Calculated properties

Q: What does DFT-r2SCAN give for Ti at the fcc Cu Σ13 (320)[001] symmetric tilt boundary (solute on the Cu site 1.7 Å away from the interface plane, boundary area of 0.69 nm² per solute atom) (remark: this method missed its lab check)?
A: The segregation energy from a substitutional site in bulk Cu (negative if bound) is -0.23 eV.